DFT results

At the DFT-r2SCAN level, a mercury substitutional on silver (Hg_Ag) (next to 10 Ag and 2 Al) in AlAg2 (space group P2/m, no. 10) (1 out of 16) shows a density of states within about 0.4 eV of the Fermi level of 0.241 states/eV per atom. According to DFT-PBEsol, a germanium substitutional on arsenic (Ge_As) in Pd7MgAs2Te2 (space group I4/mmm, no. 139) (1 out of 4) has a density of states within about 0.4 eV of the Fermi level of 0.420 states/eV per atom. According to DFT-PBEsol, Sb substituting for Sn (5-fold site) in LaNiAuSn2 (space group Cmme) (1 in 12) has a density of states within about 0.4 eV of the Fermi level of 0.411 states/eV per atom. At the DFT (LDA) level, AgRuSc2C (space group P4/mmm, no. 123) shows a density of states within about 0.4 eV of the Fermi level of 0.538 states/eV per atom. At the DFT-HSE06 level, Zr substituting for Hf in YHfB4 (space group P-3m1) (1 in 9) shows a density of states within about 0.4 eV of the Fermi level of 0.190 states/eV per atom. At the DFT-HSE06 level, dimagnesium silicide (space group Pnma, no. 62) shows a density of states within about 0.4 eV of the Fermi level of 0.139 states/eV per atom. At the r2SCAN+SOC level, W8TaZr3 (space group P3m1, no. 156) shows a density of states within about 0.4 eV of the Fermi level of 0.527 states/eV per atom. According to DFT-PBEsol, a mercury substitutional on indium (Hg_In) in L12 InAg3 (1 out of 8) (remark: doubtful) has a density of states within about 0.4 eV of the Fermi level of 0.306 states/eV per atom. At the SCAN+rVV10 level, Ca4AuAg2 (space group R-3m) shows a density of states within about 0.4 eV of the Fermi level of 0.648 states/eV per atom. At the r2SCAN+SOC level, TiHfSc14 (space group Amm2, no. 38) shows a density of states within about 0.4 eV of the Fermi level of 1.546 states/eV per atom. According to MS1, a neutral Sn-on-Bi antisite in Sr3PdSn3Bi2 (space group P31m) (27-atom cell) has a density of states within about 0.4 eV of the Fermi level of 0.449 states/eV per atom. According to AM05, SnSi7C2Ge6 (space group Imm2, no. 44) has a density of states within about 0.4 eV of the Fermi level of 0.187 states/eV per atom. According to DFT-PBEsol, a hafnium substitutional on niobium (Hf_Nb) in Z-phase CrNbN (1 out of 8) has a density of states within about 0.4 eV of the Fermi level of 0.386 states/eV per atom. At the DFT-r2SCAN level, an antimony substitutional on gold (Sb_Au) in auricupride (Cu3Au) (1 out of 8) shows a density of states within about 0.4 eV of the Fermi level of 0.280 states/eV per atom. At the WC level, Ni2HfB2 (space group I4/mmm, no. 139) shows a density of states within about 0.4 eV of the Fermi level of 0.543 states/eV per atom. According to DFT (LDA), an arsenic substitutional on tellurium (As_Te) (site 1 of 2) in Hf5S2Se6Te2 (space group P3m1, no. 156) (1 out of 6) has a density of states within about 0.4 eV of the Fermi level of 0.187 states/eV per atom. At the r2SCAN+D3(BJ) level, a lead substitutional on vanadium (Pb_V) in 1T-vanadium(IV) selenide (space group P-3m1, no. 164) (11.1% Pb doping) shows a density of states within about 0.4 eV of the Fermi level of 0.481 states/eV per atom, a spin polarisation near the Fermi level of 56.29 %, a net spin moment of the cell of 8.706 μB and a largest spin moment on one atom of 1.716 μB. At the r2SCAN+SOC level, Ru2BaBP (space group I4mm, no. 107) shows a density of states within about 0.4 eV of the Fermi level of 0.299 states/eV per atom. At the DFT-HSE06 level, CaLa2Ir (space group R3m) shows a density of states within about 0.4 eV of the Fermi level of 0.780 states/eV per atom. According to DFT-HSE06, Al6VNb (space group P4/mmm, no. 123) has a density of states within about 0.4 eV of the Fermi level of 0.135 states/eV per atom. At the DFT-HSE06 level, a neutral lanthanum vacancy defect (Vac_La) (next to 3 Ge and 3 Te) in La6Ge2Te3S (space group P-1, no. 2) (calculated in a cell of 36 atoms) shows a density of states within about 0.4 eV of the Fermi level of 0.246 states/eV per atom. According to DFT-HSE06, an yttrium substitutional on strontium (Y_Sr) in infinite-layer CuSrO2 (space group P4/mmm, no. 123) (1 out of 8) has a density of states within about 0.4 eV of the Fermi level of 0.130 states/eV per atom. At the DFT-r2SCAN level, Rh3Mn2Ge (space group Cmmm, no. 65) shows a density of states within about 0.4 eV of the Fermi level of 0.286 states/eV per atom, a spin polarisation near the Fermi level of 42.80 %, a shear modulus (Hill average) of 88.96 GPa, a Young's modulus (Hill average) of 230.8 GPa, a largest spin moment on one atom of 4.101 μB and a Poisson's ratio (Hill average) of 0.297. According to r2SCAN+rVV10, a silver substitutional on rhodium (Ag_Rh) in NiRhCa2Ge2 (space group P-4m2, no. 115) (1 out of 4) has a density of states within about 0.4 eV of the Fermi level of 0.679 states/eV per atom. According to r2SCAN+rVV10, a neutral barium vacancy defect (Vac_Ba) (site 2 of 2) in Ru2Ba3LiO9 (space group P-3m1, no. 164) (calculated in a cell of 30 atoms) has a density of states within about 0.4 eV of the Fermi level of 0.622 states/eV per atom. At the DFT-PBEsol level, a titanium substitutional on tungsten (Ti_W) (next to 4 Ag, 4 Al and 4 Cu) in Al3CuAg2W2 (space group P4mm, no. 99) (1 out of 8) shows a density of states within about 0.4 eV of the Fermi level of 0.637 states/eV per atom. At the AM05 level, a platinum substitutional on nickel (Pt_Ni) in Ni4FeZr (space group F-43m, no. 216) (1 out of 16) shows a density of states within about 0.4 eV of the Fermi level of 1.141 states/eV per atom, a spin polarisation near the Fermi level of -57.37 %, a net spin moment of the cell of 15 μB and a largest spin moment on one atom of 2.835 μB. According to DFT-PBEsol, ZrHf3N4 (space group R3m, no. 160) has a density of states within about 0.4 eV of the Fermi level of 0.337 states/eV per atom. According to rev-vdW-DF2, CdI2-type titanium(IV) telluride has a density of states within about 0.4 eV of the Fermi level of 0.539 states/eV per atom. At the SOGGA level, substitutional platinum (Pt_Cr) in alpha-elemental chromium (1 out of 32) (remark: doubtful: the run may have ended in a false, metastable or unconverged electronic or spin state) shows a density of states within about 0.4 eV of the Fermi level of 0.867 states/eV per atom, a net spin moment of the cell of 0.000 μB and a largest spin moment on one atom of 0.000 μB. At the DFT-HSE06 level, a silver substitutional on zinc (Ag_Zn) (next to 2 Ge and 1 Zn) in Zn3La2Ge (space group Pmm2, no. 25) (1 out of 12) shows a density of states within about 0.4 eV of the Fermi level of 0.618 states/eV per atom. At the DFT-HSE06 level, PuLa2B6C3 (space group R-3m, no. 166) (remark: not the ground state) shows a density of states within about 0.4 eV of the Fermi level of 0.191 states/eV per atom, a spin polarisation near the Fermi level of -1.42 % and a largest spin moment on one atom of 4.663 μB.